| Compound | Symmetry | System | Theory | ΔH$_{sol}$(Co on Ti site) [eV] | Heat of solution of cobalt on the titanium sublattice at the solubility limit [eV] | Misfit volume of substitutional cobalt on the titanium sublattice [Å^3] |
|---|---|---|---|---|---|---|
| Ti$_2$CN | No. 123 | dilute Co solute | r2SCAN | 2.22 | 2.22 | -0.5 |